r2SCAN+D3(BJ) run on LaPd4P2 in P42/mnm, No. 136 finished: electronic DOS in a window of about ±0.4 eV centered on the Fermi energy = 0.592 states/eV per atom
DFT (PBEsol) run on NaTlO2 (101) surface in I41/amd, No. 141, 8.5 Å thick film finished: valence band maximum below the vacuum level = 4.76 eV
DFT (r2SCAN) run on MgZr2N (11-20) surface in R3m, No. 160, 4.9 Å thick film finished: electronic DOS in a window of about ±0.2 eV centered on the Fermi energy = 0.966 states/eV per atom
DFT (PBEsol) run on Cu (copper) in C2/m, No. 12, palladium on a lattice site (Pd_Cu) (site 1 of 2), 1 of 27 replaced finished: substitution energy = -0.34 eV
rev-vdW-DF2 run on ordered GaSe0.5S0.5 in R3m, No. 160, two-dimensional (2D) nanosheet, number of layers: 1 (remark: doubtful) finished: valence band maximum below the vacuum level = 6.12 eV
PET-OMat-S (machine-learned potential) run on Mg5Zn in P-6m2, No. 187 finished: atomic volume = 21.4 Å³/atom
r2SCAN+rVV10 run on FeCo3Si4 in R3, neutral Si-on-Fe antisite, 32-atom cell finished: electronic DOS in a window of about ±0.4 eV centered on the Fermi energy = 0.350 states/eV per atom, total spin magnetic moment of the cell = 0.000 μ_B, maximum atom-resolved spin moment = 0.000 μ_B
hybrid DFT (HSE06) run on Zr8Cu (001) surface in I4/mmm, No. 139, 8.4 Å thick film finished: work function = 3.49 eV